When fluorite AuAl2(110) with a flat, clean surface (153 Å² surface supercell) is calculated with PBEsol + Boltzmann transport (remark: the same calculation in r2SCAN missed its lab check on pure metals; the bare face reconstructs in this cell), the diffuseness 1 - p of electron scattering (share of drift momentum lost, 0 if specular) is 0.289, the added resistivity times thickness per surface of a thick film (averaged over current directions) is 5.07 μΩ cm nm, the added resistivity times thickness per surface of a thick film (current along [1-10]) is 3.40 μΩ cm nm, the added resistivity times thickness per surface of a thick film (current along [001]) is 6.70 μΩ cm nm, the diffuseness 1 - p of electron scattering (share of drift momentum lost, 0 if specular) (before relaxation) is 0.229 and the added resistivity times thickness per surface of a thick film (if it were fully diffuse) is 17.57 μΩ cm nm.
When bcc W(100) roughened by a compact island of about half a monolayer of its own atoms (161 Å² surface supercell) is calculated with LAK + Boltzmann transport (remark: the same calculation in r2SCAN missed its lab check; the bare face reconstructs in this cell), the diffuseness 1 - p of electron scattering (share of drift momentum lost, 0 if specular) is 0.854 and the added resistivity times thickness per surface of a thick film is 19.57 μΩ cm nm.
When IrAl(110) in the CsCl structure with 7.9 × 10^14 N atoms/cm², deposited at random and then annealed (2 structures sampled and averaged, surface repeat unit of 101 Å²) is calculated with PBEsol + Boltzmann transport (remark: the same calculation in r2SCAN missed its lab check on pure metals; a wider cell would probably scatter more), the diffuseness 1 - p of electron scattering (share of drift momentum lost, 0 if specular) is 0.551, the added resistivity times thickness per surface of a thick film (averaged over current directions) is 22.49 μΩ cm nm, the added resistivity times thickness per surface of a thick film (current along [001]) is 19.06 μΩ cm nm and the added resistivity times thickness per surface of a thick film (current along [1-10]) is 25.79 μΩ cm nm.
We ran PBEsol + Boltzmann transport on fcc Cu(111) under a thin melt-quenched Ru layer (layer of 30 atoms per nm², mean of 2 samples, 89 Å² surface cell) (remark: the same calculation in r2SCAN missed its lab check; a learned potential made the layer; so thin a layer can crystallize, which makes the result depend on the cell) and found that its diffuseness 1 - p of electron scattering (share of drift momentum lost, 0 if specular) is 0.708 and its added resistivity times thickness per surface of a thick film is 8.18 μΩ cm nm.